Calculations on Bi2TeI in R-3m, rhombohedral ((0001) biaxial strain, ε = -2.4%) with PBE+D3(BJ) yield an energy relative to the unstrained cell of 6.402 meV/atom and a mean in-plane stress, positive in tension of -1.212 GPa.
With PBE, we obtain for Al2CTe in R3m (-1% uniaxial strain along [1-100]) an energy relative to the unstrained cell of 0.964 meV/atom and a uniaxial stress, positive in tension of -1.570 GPa.
With LDA, we obtain for chalcopyrite MgSiN2 in I-42d, tetragonal ((001) biaxial strain, ε = -3.6%) an energy relative to the unstrained cell of 15.98 meV/atom and a mean in-plane stress, positive in tension of -7.193 GPa.
With PET-OMAD-S (machine-learned potential), we obtain for W2MoO9 in Cmmm, orthorhombic (uniaxially strained by -1.5% along [010]) an energy relative to the unstrained cell of 3.680 meV/atom and a uniaxial stress, positive in tension of -5.218 GPa.
Calculations on TiMo7 in C2/m, monoclinic (under uniaxial strain of -3% in the [001] direction, other dimensions fixed) with r2SCAN (remark: doubtful) yield an energy relative to the unstrained cell of 18.20 meV/atom.
With rigid-ion Morse (force field), we obtain for CoZnSiO4 in Imma, orthorhombic ((100) biaxial strain, ε = -2%) an energy relative to the unstrained cell of 8.924 meV/atom and a mean in-plane stress, positive in tension of -7.356 GPa.
With PET-OMat-S+D3(BJ) (machine-learned potential), we obtain for 3R-GaSe ((0001) biaxial strain, ε = -1.5%) an energy relative to the unstrained cell of 4.071 meV/atom and a mean in-plane stress, positive in tension of -1.814 GPa.
With SevenNet-0 (machine-learned potential), we obtain for Co2PdPtNi2 in P3m1, trigonal (uniaxially strained by -0.8% along [0001]) an energy relative to the unstrained cell of 0.771 meV/atom and a uniaxial stress, positive in tension of -2.409 GPa.